Relaxed structures from a DFT study of the In vacancy at the P core of the perfect 60° dislocation in InP (F-43m)

They can include metastable forms and reference structures, such as a clean host or a free molecule. Learned potentials proposed many of the starting structures, and made any amorphous part.

The defect in the dipole's cell (In287P288, charge +1), relaxed in r2SCAN:
575
Lattice="19.6787 -20.5315 -0.9592 23.5939 20.5315 0.4259 0 0 16.707" pbc="T T T"
P 23.933 -3.856 -0.051
In 26.344 -2.995 -0.051
In 19.038 -2.981 -0.048
P 21.71 -7.258 0.137
P 29.094 -7.206 0.138
In 24.12 -6.419 0.098
P 16.693 -3.881 0.071
P 31.582 -3.574 0.091
P 21.514 -17.535 0.193
In 23.959 -16.657 0.192
P 24.135 -14.097 0.211
In 26.597 -13.316 0.198
P 26.65 -10.718 0.18
In 21.773 -9.818 0.203
In 29.077 -9.823 0.212
In 16.899 -6.42 0.233
In 31.521 -6.233 0.191
In 16.796 -16.674 0.262
P 16.94 -14.12 0.337
In 19.335 -13.237 0.261
P 19.373 -10.682 0.27
In 14.613 -9.84 0.407
P 14.539 -7.308 0.432
In 34.215 -2.891 0.401
P 12.233 -10.699 0.54
In 12 -3.077 0.624
P 42.218 -0.463 0.554
In 37.486 0.44 0.605
In 9.777 -6.614 0.666
P 35.01 -0.41 0.682
P 7.37 -7.317 0.753
P 37.992 2.966 0.763
P 9.732 -4.123 0.877
In 5.485 -2.887 0.882
In 33.439 4.074 0.934
In 35.847 7.314 0.888
P 6.434 -0.462 1.025
P 33.431 6.581 0.996
In 9.201 0.275 1.118
In 1.422 0.45 1.055
P 31.083 3.184 1.065
In 30.995 10.695 1.095
P 9.278 2.856 1.16
In 28.648 7.355 1.167
P 28.604 9.88 1.199
In 11.799 3.667 1.308
P 11.78 6.28 1.262
P 26.301 6.422 1.297
In 14.198 7.215 1.325
P 14.214 9.826 1.257
P 21.489 9.812 1.334
In 16.651 10.674 1.321
In 23.889 10.7 1.297
P 16.739 13.258 1.321
P 23.98 13.26 1.33
In 26.378 14.173 1.278
In 26.436 3.875 1.353
P 19.103 6.377 1.379
In 21.509 7.247 1.364
In 19.188 14.097 1.357
P 19.436 16.661 1.42
P 26.652 16.722 1.357
In 21.902 17.552 1.417
P 14.817 -0.573 1.494
P 16.826 2.937 1.451
P 24.095 2.954 1.466
In 19.242 3.811 1.473
In 17.195 0.384 1.622
P 22.142 -0.472 1.725
P 29.317 -0.422 1.717
In 24.51 0.42 1.712
In 22.659 -2.997 2.01
In 31.421 0.858 2.018
P 20.272 -3.851 2.059
P 27.682 -3.811 2.072
In 15.491 -3.007 2.143
In 30.124 -2.898 2.118
P 25.38 -7.264 2.193
In 20.484 -6.402 2.219
In 27.8 -6.39 2.209
P 17.931 -17.566 2.336
In 20.347 -16.661 2.284
P 20.52 -14.103 2.337
In 22.936 -13.233 2.299
P 22.99 -10.67 2.289
P 30.28 -10.723 2.32
In 25.42 -9.842 2.262
P 18.103 -7.274 2.318
P 32.738 -7.162 2.304
In 15.795 -13.227 2.436
In 18.182 -9.822 2.363
In 35.213 -6.386 2.446
P 15.797 -10.688 2.485
In 13.349 -6.495 2.539
P 35.411 -3.806 2.495
In 11.036 -9.901 2.645
P 13.229 -3.971 2.612
In 37.934 -2.988 2.55
In 41.063 0.429 2.643
P 10.994 -7.389 2.726
P 38.601 -0.481 2.677
In 34.054 0.686 2.811
In 6.278 -6.424 2.875
In 36.938 3.932 2.864
P 6.373 -3.887 3.003
In 8.771 -3.154 3.014
P 34.547 3.172 3
P 37.001 6.46 2.963
P 2.603 -0.434 3.12
In 5.13 0.432 3.077
In 32.246 7.385 3.098
P 5.508 2.984 3.207
In 8.011 3.758 3.24
In 29.907 4.049 3.166
P 29.858 6.559 3.242
P 32.204 9.9 3.167
P 8.117 6.348 3.262
In 10.567 7.193 3.339
In 13.009 10.746 3.331
In 27.438 10.731 3.303
P 9.601 -0.736 3.419
P 13.131 2.835 3.408
P 27.636 3.008 3.447
P 15.451 6.368 3.43
In 25.104 7.279 3.39
P 17.867 9.811 3.415
P 25.062 9.83 3.382
In 20.288 10.67 3.424
P 20.382 13.237 3.44
P 27.48 13.27 3.367
In 22.801 14.121 3.424
In 25.501 17.597 3.445
In 13.588 0.253 3.544
In 15.545 3.782 3.515
In 22.882 3.834 3.542
P 22.725 6.391 3.456
In 17.875 7.234 3.462
P 23.066 16.677 3.49
P 20.499 2.959 3.58
P 18.501 -0.463 3.762
P 25.75 -0.478 3.836
In 20.886 0.414 3.774
In 28.069 0.495 3.766
P 23.933 -3.859 4.123
In 19.046 -2.975 4.129
In 26.344 -2.996 4.125
P 16.704 -3.879 4.248
In 23.98 -16.668 4.334
P 21.71 -7.256 4.312
P 29.095 -7.191 4.318
In 24.123 -6.423 4.273
P 31.584 -3.567 4.269
P 21.526 -17.536 4.356
In 16.797 -16.677 4.432
P 24.139 -14.1 4.379
In 26.585 -13.272 4.383
In 19.338 -13.241 4.432
P 19.375 -10.684 4.444
P 26.647 -10.685 4.363
In 21.775 -9.816 4.376
In 29.079 -9.803 4.395
In 16.899 -6.42 4.407
In 31.524 -6.224 4.369
P 16.942 -14.122 4.511
In 14.614 -9.846 4.59
P 14.541 -7.315 4.618
In 34.22 -2.888 4.576
P 11.479 -0.669 4.557
P 12.229 -10.696 4.722
In 12.088 -3.118 4.73
P 42.204 -0.466 4.718
In 9.82 -6.622 4.848
In 37.494 0.438 4.772
P 7.404 -7.327 4.939
P 35.017 -0.409 4.855
P 37.993 2.964 4.936
P 9.818 -4.136 5.044
In 5.351 -2.926 5.106
In 33.439 4.074 5.111
In 35.846 7.317 5.068
In 1.401 0.454 5.2
P 31.083 3.184 5.242
P 33.429 6.582 5.172
P 6.072 -0.444 5.276
In 28.65 7.351 5.346
In 31.006 10.687 5.278
In 8.569 0.423 5.403
P 9.219 2.918 5.368
P 11.775 6.262 5.436
P 14.213 9.83 5.434
P 28.611 9.876 5.377
In 11.8 3.622 5.468
In 26.436 3.874 5.53
P 26.301 6.42 5.475
In 14.19 7.217 5.5
In 21.516 7.25 5.544
P 21.484 9.812 5.514
In 16.651 10.677 5.498
In 23.881 10.692 5.477
P 23.951 13.25 5.513
P 16.737 13.261 5.497
In 19.186 14.097 5.531
In 26.341 14.154 5.466
P 16.851 2.955 5.63
P 24.094 2.954 5.644
P 19.111 6.389 5.56
P 19.431 16.66 5.592
P 26.546 16.704 5.558
In 21.896 17.55 5.579
P 14.93 -0.551 5.724
In 19.259 3.825 5.653
In 17.272 0.408 5.837
P 22.141 -0.47 5.902
P 29.317 -0.421 5.895
In 24.51 0.42 5.888
P 20.279 -3.851 6.235
In 22.663 -2.996 6.187
In 31.424 0.857 6.192
P 27.681 -3.808 6.252
In 15.515 -3.008 6.33
In 30.124 -2.896 6.296
In 20.346 -16.664 6.447
P 25.378 -7.259 6.376
In 20.485 -6.403 6.396
In 27.8 -6.387 6.392
P 17.931 -17.569 6.507
P 20.521 -14.105 6.51
In 22.935 -13.229 6.465
P 22.989 -10.665 6.464
P 30.279 -10.722 6.497
In 18.184 -9.823 6.538
In 25.418 -9.838 6.452
P 18.104 -7.274 6.494
P 32.738 -7.16 6.482
In 15.798 -13.232 6.613
In 35.213 -6.386 6.624
P 15.8 -10.692 6.665
In 13.363 -6.488 6.732
P 35.411 -3.806 6.672
In 37.935 -2.99 6.727
In 11.04 -9.895 6.834
P 13.245 -3.968 6.788
In 41.056 0.427 6.814
P 11.006 -7.384 6.927
P 38.596 -0.483 6.852
In 6.279 -6.438 7.042
In 34.059 0.684 6.986
In 36.941 3.927 7.04
In 8.777 -3.16 7.138
P 37.003 6.456 7.138
P 6.38 -3.903 7.167
P 34.548 3.171 7.177
P 2.453 -0.427 7.331
In 4.903 0.484 7.324
In 29.907 4.047 7.344
In 32.249 7.38 7.279
P 5.468 3.007 7.397
In 7.973 3.817 7.435
P 29.86 6.557 7.422
P 32.211 9.894 7.351
P 9.518 -0.719 7.518
P 8.1 6.391 7.452
In 10.565 7.194 7.507
In 13.007 10.748 7.508
In 27.439 10.725 7.479
P 27.479 13.264 7.539
P 13.129 2.842 7.579
P 27.636 3.008 7.626
P 15.446 6.369 7.604
P 22.728 6.392 7.636
In 17.87 7.234 7.638
In 25.106 7.278 7.569
P 17.86 9.81 7.594
P 25.063 9.829 7.56
In 20.28 10.666 7.603
P 20.364 13.231 7.622
In 22.779 14.113 7.608
In 25.423 17.593 7.649
In 13.532 0.261 7.671
In 15.547 3.784 7.684
In 22.887 3.837 7.722
P 23.009 16.67 7.679
P 20.506 2.963 7.761
In 28.067 0.495 7.944
P 18.533 -0.459 7.97
P 25.746 -0.476 8.016
In 20.91 0.42 7.967
P 23.93 -3.855 8.304
In 19.063 -2.975 8.312
In 26.342 -2.994 8.304
P 16.724 -3.879 8.433
P 31.584 -3.571 8.447
P 21.493 -17.529 8.539
In 23.93 -16.628 8.502
P 21.708 -7.258 8.491
P 29.095 -7.2 8.498
In 24.119 -6.419 8.453
In 31.522 -6.23 8.549
In 16.803 -16.681 8.609
P 24.125 -14.074 8.56
In 26.584 -13.285 8.594
In 19.34 -13.243 8.607
P 19.374 -10.685 8.622
P 26.646 -10.694 8.554
In 21.775 -9.82 8.556
In 29.078 -9.817 8.578
In 16.909 -6.42 8.588
P 16.944 -14.125 8.689
P 11.391 -0.606 8.69
In 14.62 -9.845 8.771
P 14.552 -7.314 8.806
In 34.22 -2.891 8.755
P 12.238 -10.702 8.901
In 12.071 -3.056 8.87
P 42.149 -0.465 8.917
In 9.817 -6.577 9.032
P 35.02 -0.411 9.032
In 37.499 0.435 8.953
P 7.412 -7.319 9.113
P 37.997 2.962 9.113
P 9.802 -4.077 9.217
In 5.335 -2.928 9.249
In 35.85 7.311 9.244
In 33.44 4.073 9.29
P 6.009 -0.439 9.421
In 1.319 0.47 9.423
P 31.084 3.186 9.421
P 33.432 6.58 9.352
In 8.5 0.415 9.531
P 9.189 2.901 9.526
In 28.653 7.355 9.524
In 31.013 10.693 9.456
In 11.773 3.616 9.626
P 11.762 6.252 9.608
P 14.205 9.821 9.612
P 28.617 9.882 9.555
In 26.34 14.149 9.637
In 26.438 3.876 9.709
P 19.105 6.384 9.737
P 26.305 6.422 9.654
In 14.18 7.207 9.673
In 21.51 7.247 9.722
P 21.48 9.809 9.692
In 16.643 10.67 9.677
In 23.878 10.69 9.654
P 23.949 13.248 9.689
P 16.729 13.255 9.678
In 19.177 14.093 9.715
P 26.536 16.7 9.726
P 16.838 2.951 9.807
P 24.096 2.955 9.824
In 19.25 3.819 9.829
P 19.414 16.656 9.78
In 21.872 17.546 9.782
P 14.89 -0.557 9.882
In 17.24 0.402 10.011
P 22.144 -0.468 10.097
P 29.318 -0.421 10.071
In 24.512 0.422 10.073
P 20.278 -3.85 10.425
P 27.681 -3.81 10.428
In 22.663 -2.995 10.371
In 31.424 0.857 10.367
In 15.517 -3 10.5
In 30.123 -2.897 10.472
In 20.34 -16.658 10.641
P 22.987 -10.669 10.647
In 25.415 -9.836 10.633
P 25.377 -7.259 10.554
In 20.486 -6.402 10.578
In 27.798 -6.389 10.568
P 17.927 -17.568 10.693
P 20.515 -14.102 10.694
In 22.93 -13.233 10.66
P 30.271 -10.758 10.678
In 18.185 -9.821 10.718
P 18.105 -7.272 10.679
P 32.732 -7.178 10.661
In 15.799 -13.23 10.791
P 15.801 -10.69 10.848
In 35.204 -6.396 10.806
In 13.362 -6.46 10.905
P 13.235 -3.934 10.93
P 35.403 -3.814 10.854
In 37.925 -2.993 10.916
In 11.043 -9.892 11.002
P 38.586 -0.485 11.043
In 41.043 0.43 11.025
P 11.014 -7.378 11.09
In 6.286 -6.437 11.215
In 34.058 0.682 11.161
In 36.944 3.926 11.217
P 6.372 -3.891 11.315
In 8.746 -3.109 11.314
P 37.006 6.454 11.316
P 34.551 3.168 11.354
P 2.445 -0.424 11.519
In 4.869 0.514 11.455
In 29.908 4.052 11.521
In 32.251 7.387 11.457
P 32.214 9.903 11.532
P 5.403 3.021 11.555
In 7.919 3.703 11.611
P 8.095 6.302 11.648
P 29.862 6.563 11.6
P 13.107 2.838 11.738
In 10.547 7.146 11.692
In 25.105 7.279 11.746
P 25.065 9.831 11.735
In 12.997 10.724 11.689
In 27.441 10.73 11.654
P 27.484 13.272 11.713
P 9.403 -0.586 11.807
In 13.505 0.275 11.829
P 27.639 3.011 11.804
P 15.435 6.359 11.78
P 22.725 6.39 11.813
In 17.863 7.227 11.817
P 17.856 9.803 11.771
In 20.279 10.663 11.782
P 20.369 13.23 11.801
In 22.786 14.113 11.789
In 25.451 17.587 11.838
P 20.497 2.958 11.938
In 15.536 3.779 11.862
In 22.881 3.834 11.899
P 23.028 16.671 11.864
In 20.88 0.414 12.149
In 28.072 0.498 12.121
P 18.493 -0.463 12.154
P 25.753 -0.475 12.194
P 23.934 -3.855 12.483
In 19.041 -2.976 12.493
In 26.345 -2.994 12.481
In 24.12 -6.418 12.631
P 16.695 -3.872 12.622
P 31.58 -3.575 12.623
P 21.495 -17.529 12.731
In 23.939 -16.658 12.719
P 24.126 -14.097 12.748
P 26.644 -10.708 12.726
In 21.774 -9.818 12.735
In 29.074 -9.823 12.749
P 21.711 -7.258 12.669
P 29.092 -7.207 12.672
In 31.519 -6.235 12.724
In 16.799 -16.678 12.793
In 26.583 -13.3 12.761
In 19.336 -13.239 12.789
P 19.374 -10.683 12.8
In 16.898 -6.413 12.768
P 11.339 -0.571 12.838
P 16.942 -14.124 12.868
In 14.613 -9.83 12.947
In 34.213 -2.892 12.934
P 14.536 -7.295 12.986
In 12.079 -3.03 13.021
P 12.235 -10.696 13.075
P 42.181 -0.465 13.109
In 37.485 0.437 13.137
In 9.829 -6.595 13.197
P 35.01 -0.412 13.212
P 7.417 -7.299 13.29
P 9.833 -4.083 13.323
P 37.994 2.962 13.293
In 5.446 -2.913 13.439
In 35.85 7.316 13.419
P 6.191 -0.313 13.488
In 33.442 4.073 13.464
P 33.434 6.58 13.527
In 1.366 0.465 13.64
P 31.086 3.185 13.596
In 31.013 10.707 13.635
P 8.417 0.159 13.675
P 9.028 2.497 13.652
In 28.654 7.363 13.702
P 28.62 9.891 13.731
In 11.727 3.463 13.814
P 11.723 6.149 13.787
P 26.306 6.427 13.83
P 14.191 9.781 13.79
In 23.886 10.698 13.831
In 26.367 14.172 13.817
In 26.438 3.88 13.886
P 19.101 6.374 13.912
In 14.15 7.151 13.855
In 21.508 7.245 13.898
P 21.487 9.81 13.867
In 16.631 10.65 13.855
P 16.727 13.24 13.855
P 23.972 13.259 13.866
In 19.176 14.087 13.893
P 26.614 16.731 13.906
P 16.823 2.933 13.98
P 24.097 2.957 13.999
In 19.239 3.807 14.007
P 19.422 16.653 13.959
In 21.886 17.547 13.964
P 14.782 -0.562 14.091
P 29.319 -0.422 14.248
In 17.166 0.377 14.192
In 24.512 0.423 14.245
P 22.144 -0.47 14.264
In 22.661 -2.995 14.545
In 31.421 0.859 14.55
P 20.277 -3.852 14.595
P 27.682 -3.812 14.604
In 30.123 -2.899 14.649
P 25.378 -7.262 14.729
In 27.799 -6.392 14.742
In 15.457 -3.009 14.686
In 20.34 -16.654 14.828
In 22.93 -13.234 14.836
P 30.272 -10.76 14.845
P 22.988 -10.67 14.823
In 25.416 -9.839 14.804
P 32.733 -7.178 14.834
In 20.485 -6.404 14.752
P 17.926 -17.565 14.873
P 20.514 -14.099 14.873
In 18.184 -9.82 14.894
P 18.104 -7.273 14.85
In 15.797 -13.228 14.966
P 15.8 -10.689 15.016
In 35.206 -6.394 14.978
P 35.405 -3.813 15.028
In 13.34 -6.434 15.084
P 13.161 -3.908 15.149
In 37.928 -2.991 15.09
In 11.039 -9.889 15.178
P 38.588 -0.482 15.218
In 41.045 0.431 15.2
P 10.998 -7.375 15.274
In 34.054 0.685 15.342
In 6.342 -6.319 15.382
In 36.941 3.929 15.394
P 6.596 -3.755 15.486
In 9.083 -2.962 15.453
P 34.549 3.17 15.531
P 37.004 6.457 15.492
In 32.25 7.386 15.63
P 2.61 -0.431 15.673
In 5.128 0.447 15.73
In 29.908 4.051 15.695
P 32.21 9.901 15.705
P 5.45 2.991 15.765
In 7.968 3.642 15.767
P 8.113 6.259 15.781
P 29.861 6.561 15.775
In 27.463 10.77 15.829
In 10.551 7.146 15.852
In 25.112 7.295 15.92
P 17.854 9.789 15.946
P 25.085 9.851 15.91
In 12.998 10.725 15.859
P 27.54 13.32 15.885
P 13.058 2.765 15.96
P 27.638 3.01 15.978
In 15.508 3.723 16.037
P 15.421 6.319 15.958
P 22.732 6.398 15.987
In 17.85 7.207 15.989
In 20.278 10.658 15.955
P 20.377 13.228 15.974
In 22.797 14.117 15.962
P 23.062 16.675 16.033
In 25.494 17.599 16.009
In 13.3 0.173 16.057
P 20.5 2.96 16.112
In 22.883 3.84 16.074
P 10.922 -0.97 16.343
P 18.5 -0.468 16.3
In 20.884 0.416 16.311
In 28.07 0.497 16.296
P 25.751 -0.476 16.367
